Calculated properties

Within hybrid DFT (HSE06), ScRu$_2$P$_2$(100) (No. 139) (6.0 Å film) (remark: doubtful: it includes the strain energy of another functional's geometry) is found to have a surface energy per unit area of 2.19 J/m2.
Within DFT (r2SCAN), Sr$_8$Ca(110) (No. 139) (17.6 Å film) is found to have an avg. NN distance r$_{NN}$ of 4.180 angstrom, a distance between the top and bottom atomic planes of the slab of 14.85 angstrom and a smallest interatomic separation of 4.154 angstrom.
Within DFT (PBEsol), Cd$_4$SSe$_3$ (No. 38) is found to have a heat of formation of -0.58 eV/atom.
In$_2$GaPSb$_2$(100) (No. 119) (10.9 Å film) was studied in hybrid DFT (HSE06), where its computed min. direct gap equals 1.023 eV.
Cu$_2$C$_3$S$_3$ (No. 2) was studied in HISS, where its density of states N(E) averaged over approximately E$_F$ ± 0.4 eV equals 0.104 states/eV per atom.
AuAg$_5$(110) (No. 123) (6.1 Å film) was studied in DFT (r2SCAN), where its avg. NN distance r$_{NN}$ equals 2.864 angstrom, its distance between the top and bottom atomic planes of the slab equals 4.091 angstrom and its smallest interatomic separation equals 2.846 angstrom.
Within r²SCAN+SOC, a neutral V vacancy (site 1 of 2) in Ta4V2C3 (P3m1) (36-atom cell) is found to have a density of states N(E) averaged over approximately E$_F$ ± 0.4 eV of 0.408 states/eV per atom.
Within HSE12s, Al$_2$MoO$_6$(100) (No. 136) (9.0 Å film) is found to have a computed min. direct gap of 2.088 eV.
Mn$_3$Ga$_2$Al(100) (No. 65) (3.8 Å film) was studied in DFT (r2SCAN), where its magnetic moment equals 1.91 μB/atom.
Within DFT (r2SCAN), Ti$_{\mathrm{Ni}}^{0}$ in TiNiGe (No. 129) (24-atom cell) is found to have an average outward relaxation of the first-neighbor shell around the defect of 0.052 angstrom and a max. displacement of host atoms of 0.127 angstrom.
A sheet of Li2TeI6 (R-3) (2 layers) was studied in MGGAC, where its EA equals 4.24 eV.
Pb$_{\mathrm{Sb}}$ (next to 6 Te) in GeSb$_4$STe$_6$ (No. 164) (1 in 12) was studied in DFT (LDA) (remark: doubtful: it includes the strain energy of another functional's geometry), where its ΔE$_{sub}$ equals -0.19 eV.
Sn$_{\mathrm{Ge}}$ in L12 Ni$_3$Ge (No. 221) (1 in 8) was studied in WC, where its density of states N(E) averaged over approximately E$_F$ ± 0.4 eV equals 0.728 states/eV per atom.
Within PET-OMAD-S (machine-learned potential), Hf$_7$TiIr$_4$ (No. 8) (close pair) (remark: doubtful: the cells may differ in a second way, such as a distortion that only some of them made, so their differences needn't come from the stated change) is found to have a pair interaction energy (negative = attractive) of 0.180 eV.
Within hybrid DFT (HSE06), rubidium replacing potassium in rhombohedral KFrCl2 (#166) (1 of 7 replaced) is found to have a computed width of the largest electronic gap close to E$_F$ of 5.778 eV and a computed energy gap between occupied and unoccupied states of 5.778 eV.
O$_{\mathrm{i}}^{0}$ in Pb$_2$FeNbO$_6$ (No. 38) (30-atom cell, from the pure elements) was studied in DFT (r2SCAN) (remark: not the ground state; doubtful: it includes the strain energy of another functional's geometry), where its E$_{form}$ equals 1.77 eV.
Within MS-PBEl, Sr3Mg3Sn2O (P1) (remark: doubtful: it includes the strain energy of another functional's geometry) is found to have an enthalpy of mixing ΔH$_{mix}$ from the P-3m1 end members Sr$_6$Sn$_2$O and Mg$_6$Sn$_2$O of -21.89 meV atom⁻¹.
Within DFT (LDA), N$_{\mathrm{S}}$ (site 1 of 2) in 4Hb-TaS$_2$ (1 in 24) (remark: doubtful: it includes the strain energy of another functional's geometry) is found to have a ΔE$_{sub}$ of 0.23 eV.
Fe$_3$RhCo$_2$(110) (No. 123) (4.0 Å film) was studied in HISS, where its computed bandgap energy equals 0.00 eV.
ZrGe$_5$N$_8$ (No. 82) was studied in hybrid DFT (HSE06) (remark: doubtful: the cell and its end members may not have kept one structure), where its enthalpy of mixing ΔH$_{mix}$ from the I-43d end members Zr$_3$N$_4$ and Ge$_3$N$_4$ equals 94.64 meV atom⁻¹.
Within hybrid DFT (HSE06), Ni$_{\mathrm{Cu}}$ in La$_8$CoCu$_2$ (No. 12) (1 in 6) is found to have a density of states N(E) averaged over approximately E$_F$ ± 0.4 eV of 0.889 states/eV per atom.
Within DFT (r2SCAN), AlB$_2$(10-11) (No. 191) (18.3 Å film) (remark: doubtful) is found to have a work function Φ of 4.32 eV.
CoPdGe$_2$Si$_2$(11-20) (No. 160) (7.9 Å film) was studied in DFT (r2SCAN), where its work function Φ equals 4.89 eV.
CoNi$_2$Ga$_6$(10-10) (No. 164) (10.4 Å film) was studied in DFT (r2SCAN), where its work function Φ equals 4.50 eV.